Within LDA, TiTa2Si2C5 (space group No. 156) is found to have a ΔE_f of 0.0 eV per atom.

WPt2 (space group No. 139) was studied in PET-OMAD-S (machine-learned potential), where its ΔE_f equals -0.2 eV per atom.

Within SevenNet-0 (machine-learned potential), Ga6P3NSb2 (space group No. 8) is found to have a ΔE_f of -0.2 eV per atom.

Lu4SnC2As (space group P-6m2) was studied in r2SCAN, where its ΔE_f equals -0.9 eV per atom.

Within r2SCAN, Ba2Nb2O7 (space group C2/m) is found to have a ΔE_f of -3.1 eV per atom.

Within PBEsol, Li3Lu2ScPt3Ge3 (space group No. 44) is found to have a ΔE_f of -0.9 eV per atom.

MgZn3S4 (space group Pm) was studied in r2SCAN, where its ΔE_f equals -1.2 eV per atom.

Within LDA, CdZn3Se2STe (space group Cm) is found to have a ΔE_f of -0.6 eV per atom.

Within r2SCAN, AsSO3F (space group No. 11) is found to have a ΔE_f of -1.4 eV per atom.

B2NP (space group Pmn21) was studied in PET-OMAD-S (machine-learned potential), where its ΔE_f equals -0.4 eV per atom.

Within r2SCAN, InSi5 (space group P4/mmm) is found to have a ΔE_f of 0.6 eV per atom.

Within MS1, Sc2PdAl3 (space group R-3m) (remark: doubtful: it includes the strain energy of another functional's geometry) is found to have a ΔE_f of -0.8 eV per atom.

Within r2SCAN, Ta3W6NbNi2 (space group Immm) is found to have a ΔE_f of 0.1 eV per atom.

Within HSE06, WV2Ru5 (space group Fmm2) is found to have a ΔE_f of -0.2 eV per atom.

Within HSE06, LaPtCu4 (space group F-43m) is found to have a ΔE_f of -0.4 eV per atom.

Within r2SCAN, Ag2InF5 (space group No. 71) is found to have a ΔE_f of -2.0 eV per atom.